DFT results

According to PET-OMat-S (machine-learned potential), the Br_Te defect (6-fold site) in GeBi2Te4 [R-3m] (sublattice concentration 1/16) (remark: doubtful: it includes the strain energy of another functional's geometry) has a substitution energy of -0.51 eV.
According to DFT-PBEsol, LiSr3AsO6 [R-3c] has a density of 5.139 g/cm³, a mean distance to the nearest neighbour of 2.072 Å, a lattice constant a of 9.507 Å, a lattice constant c of 10.92 Å and a mean distance from As to its 6 nearest neighbours of 1.878 Å.
At the HSE06@PBE level, a (11-20)-oriented α-AgAlO2 surface (5.8 Å thick) shows a calculated smallest direct gap of 2.756 eV.
According to DFT-PBE, a (001)-oriented Sn surface [Cmce] (12.9 Å thick) has a surface energy of 0.33 J/m². When Sn (phase not stated) is measured, the mean surface energy is 0.685 J/m² (at high temperature, zero creep).
According to DFT-PBE, GaAlSiO5 [Pc] has a density of 3.668 g/cm³, a mean distance to the nearest neighbour of 1.726 Å, a lattice constant a of 5.715 Å, a lattice constant b of 8.004 Å, a lattice constant c of 9.915 Å and a β of the conventional cell of 125.1 °.
According to DFT-PBE, Li4Al3GaO8 [C2] has a mean distance from Al to its 4 nearest neighbours of 1.780 Å and a mean distance from Ga to its 4 nearest neighbours of 1.866 Å.
According to DFT-PBE, HfGe2Si3N8 [Cm] (remark: doubtful: the cell and its end members may not have kept one structure) has an energy of mixing from Ge3Si3N8 and Hf3Si3N8 in the Imm2 structure of 73.96 meV/atom.
At the revPBE+D3(BJ) level, a (111)-oriented Mg3Sn surface [Pm-3m] (12.8 Å thick) (remark: doubtful) shows a density of states within about 0.2 eV of the Fermi level of 0.315 states/eV per atom.
According to r²SCAN+D3(BJ)-ATM, HfGeSi4N8 [Pm] has a mean electronic relative permittivity of 4.624.
According to PBE+D3(BJ), Hf2P3I3 [Pm] has a lattice constant a of 5.870 Å, a lattice constant b of 3.805 Å, a lattice constant c of 9.084 Å, a density of 6.846 g/cm³, a mean distance to the nearest neighbour of 2.625 Å and a β of the conventional cell of 96.85 °.
At the DFT-PBEsol level, Zr6AlSn [Pm-3] shows a density of states within about 0.4 eV of the Fermi level of 1.192 states/eV per atom.
According to PET-MAD-S 1.6 (machine-learned potential), WHfO4 [Pmmm] has a shear modulus (Hill average) of 86.29 GPa, a Young's modulus (Hill average) of 232.0 GPa, a highest zone-centre vibration of the computed cell of 786.9 cm⁻¹, a Poisson's ratio (Hill average) of 0.344, a longitudinal speed of sound in a polycrystal of 6.053 km/s and a transverse speed of sound in a polycrystal of 2.951 km/s.
According to PBE+D3(BJ), SnGe3S8 [I-42m] has a volume of 22.9 Å³ per atom.
According to DFT-PBE, the Fe_Zn defect in hexagonal ZnS (doped with 12.5% iron) has a net spin moment of the cell of 4 μB and a largest spin moment on one atom of 3.282 μB.
According to revPBE+D3(BJ), a (11-20)-oriented In3Ga2AsSb4 surface [R3m] (6.8 Å thick) (remark: doubtful: it includes the strain energy of another functional's geometry) has a surface energy of 0.69 J/m².
According to r²SCAN+rVV10, the (11-20) surface of O3-NaCoO2 [R-3m] (10.1 Å film) has a surface energy of 2.28 J/m².